Within r2SCAN meta-GGA, a (10$\bar{1}$0) slab of Zn$_3$Se$_2$Te [P6$_3$mc] (10.6 Å slab) is found to have an ionisation energy of 5.39 eV.
Within r2SCAN meta-GGA, the neutral point defect N$_{i}$ in Mn$_2$CoGe [P4/mmm] (32-atom supercell, elemental reference states) (remark: doubtful: it includes the strain energy of another functional's geometry) is found to have a ΔE$_f$ of 0.55 eV.
Within HSE06 hybrid DFT, Sn$_5$Ge$_3$Si$_6$ [P1] is found to have a computed width of the largest electronic gap close to E$_F$ of 0.600 eV and a computed energy gap between occupied and unoccupied states of 0.600 eV.
Within DFT (PBEsol), a thin (001)-oriented layer of lutetium orthovanadate (slab thickness of about 8 Å, indexed in the ordered cell, O atoms nearest the surface replaced with S) is found to have an ionisation energy of 6.59 eV.
Within r2SCAN meta-GGA, RuCu$_3$Al$_8$ [Pm$\bar{3}$m] is found to have a N(E) within ~0.4 eV of E$_F$ of 0.401 states/eV per atom.
CoPdZn$_2$ [P4/mmm] was studied in DFT (PBEsol), where its average volume per atom equals 12.4 A^3/atom.
Ta$_3$Nb$_2$VC$_6$ [C2/m] was studied in rev-vdW-DF2, where its N(E) within ~0.4 eV of E$_F$ equals 0.405 states/eV per atom.
CaMnCl6 [C2] was studied in r²SCAN+rVV10, where its magnetic moment per atom equals 0.38 μB/atom.
Within PBEsol+DMFT, NaLaFeWO6 [P21] is found to have a highest long-lived on-site d-electron moment in the paramagnetic (PM) phase of 3.795 μ_B and a maximum equal-time d-shell moment of 3.829 μ_B.
BaAgI$_3$ [C2/m] was studied in r2SCAN meta-GGA, where its electron effective mass m* equals 0.35 m₀.
Within AM05, a thin (11$\bar{2}$0)-oriented layer of HgSnBi$_2$ (~9 Å thick ({110} of the parent cubic lattice), outermost Hg replaced by Mg) is found to have a vacuum work function of 3.90 eV.
The neutral point defect V$_{Cu}$ in SrCuAs [I4$_1$md] (54-atom supercell, elemental reference states) was studied in vdW-DF2 (remark: doubtful: it includes the strain energy of another functional's geometry), where its ΔE$_f$ equals 0.10 eV.